Computed values

Q: What does DFT-LDA give for Ga1 Nb1 Zr1 (space group #139) (+3% uniaxial strain along [110])?
A: The density of states within about 0.2 eV of the Fermi level is 0.882 states/eV per atom.

Task: estimate the DFT (PBEsol) result for Co2 Fe1 Ru1 Y4 (space group #6).
Answer: density of states within about 0.2 eV of the Fermi level 0.977 states/eV per atom, spin polarisation near the Fermi level -32.35 % and largest spin moment on one atom 1.284 μB

Task: estimate the HSE06 hybrid DFT result for Pt3 Ta1 (space group #221) (-2% biaxial strain in the (110) plane).
Answer: density of states within about 0.2 eV of the Fermi level 0.737 states/eV per atom and mean Fermi velocity 3.699 10⁵ m/s

Task: estimate the TASK result for In3 Te2 (space group #166) (at 3 GPa).
Answer: density of states within about 0.2 eV of the Fermi level 0.264 states/eV per atom

Task: estimate the WC result for LaAlSi2 (space group P-3m1).
Answer: density of states within about 0.2 eV of the Fermi level 0.312 states/eV per atom

Q: What does r2SCAN meta-GGA give for NiTlTe (space group C2/m)?
A: The density of states within about 0.2 eV of the Fermi level is 0.311 states/eV per atom.

Task: estimate the r2SCAN+rVV10 result for As6 Mo1 Nb2 (space group #21).
Answer: density of states within about 0.2 eV of the Fermi level 0.445 states/eV per atom

Q: What does PBEsol+D3(BJ) give for Ag2 Sn3 Sr1 (space group #191)?
A: The density of states within about 0.2 eV of the Fermi level is 0.350 states/eV per atom.

Task: estimate the DFT (PBEsol) result for Cr1 Fe2 Ru1 (space group #99) (remark: not the ground state).
Answer: density of states within about 0.2 eV of the Fermi level 1.151 states/eV per atom, mean Fermi velocity 2.265 10⁵ m/s, spin polarisation near the Fermi level -1.70 %, largest spin moment on one atom 2.557 μB and energy relative to the I4/mmm structure 43.14 meV/atom

Task: estimate the DFT-LDA result for Au1 Sn4 (space group #88).
Answer: density of states within about 0.2 eV of the Fermi level 0.497 states/eV per atom

Task: estimate the DFT (PBEsol) result for Ge2 Rh2 U1 (space group #129) (remark: not the ground state).
Answer: density of states within about 0.2 eV of the Fermi level 1.917 states/eV per atom, spin polarisation near the Fermi level 64.50 % and largest spin moment on one atom 1.867 μB

Task: estimate the BLYP result for Co2 Re1 Ru3 (space group #38).
Answer: density of states within about 0.2 eV of the Fermi level 1.018 states/eV per atom

Task: estimate the HSE06 hybrid DFT result for fcc Ir (space group #225).
Answer: density of states within about 0.2 eV of the Fermi level 0.661 states/eV per atom and mean Fermi velocity 10.36 10⁵ m/s

Task: estimate the HSEsol result for Co1 Ir2 Nb1 (space group #63).
Answer: density of states within about 0.2 eV of the Fermi level 0.306 states/eV per atom

Q: What does SOGGA give for Cu2 Sn1 Zr1 (space group #194) (-3.6% biaxial strain in the (0001) plane)?
A: The density of states within about 0.2 eV of the Fermi level is 0.189 states/eV per atom, the energy relative to the unstrained cell is 41.03 meV/atom and the mean in-plane stress, positive in tension is -11.40 GPa.

Q: What does MS2 give for Mn1 N2 Si1 (space group #194) (on the lattice of MnCN2)?
A: The density of states within about 0.2 eV of the Fermi level is 0.252 states/eV per atom and the largest spin moment on one atom is 3.055 μB.

Q: What does rev-vdW-DF2 give for ZrSe3 (space group Cmcm) (at 1 GPa)?
A: The density of states within about 0.2 eV of the Fermi level is 0.203 states/eV per atom.

Task: estimate the DFT (PBEsol) result for LiScNbCoCu2Al3 (space group Pm).
Answer: density of states within about 0.2 eV of the Fermi level 0.755 states/eV per atom, shear modulus (Hill average) 38.91 GPa, Young's modulus (Hill average) 104.2 GPa, Poisson's ratio (Hill average) 0.339, longitudinal speed of sound in a polycrystal 5.588 km/s and transverse speed of sound in a polycrystal 2.760 km/s

Task: estimate the DFT (PBEsol) result for Au2 Ti1 (space group #139) (+1.2% shear strain between [100] and [001]).
Answer: density of states within about 0.2 eV of the Fermi level 0.618 states/eV per atom, mean Fermi velocity 2.034 10⁵ m/s, spin polarisation near the Fermi level 30.43 %, largest spin moment on one atom 0.226 μB, energy relative to the unstrained cell 0.595 meV/atom and shear stress 0.968 GPa

Q: What does SOGGA give for rock-salt YSe (space group Fm-3m) (-1.6% uniaxial strain along [001])?
A: The density of states within about 0.2 eV of the Fermi level is 0.470 states/eV per atom, the mean Fermi velocity is 8.716 10⁵ m/s, the energy relative to the unstrained cell is 4.066 meV/atom and the uniaxial stress, positive in tension is -3.758 GPa.

Q: What does r2SCAN+rVV10 give for Al2 Co1 Cu1 Ni1 (space group #156) (at 12 GPa)?
A: The density of states within about 0.2 eV of the Fermi level is 0.504 states/eV per atom.

Task: estimate the r2SCAN meta-GGA result for Ir1 Zr3 (space group #223).
Answer: density of states within about 0.2 eV of the Fermi level 1.214 states/eV per atom

Q: What does rev-vdW-DF2 give for Pt3SeS3Te2 (space group P3m1)?
A: The density of states within about 0.2 eV of the Fermi level is 0.362 states/eV per atom.

Q: What does DFT (PBEsol) give for Ba1 Cu1 Te2 (space group #129) (+0.5% biaxial strain in the (001) plane)?
A: The density of states within about 0.2 eV of the Fermi level is 0.231 states/eV per atom, the energy relative to the unstrained cell is 0.490 meV/atom and the mean in-plane stress, positive in tension is 0.468 GPa.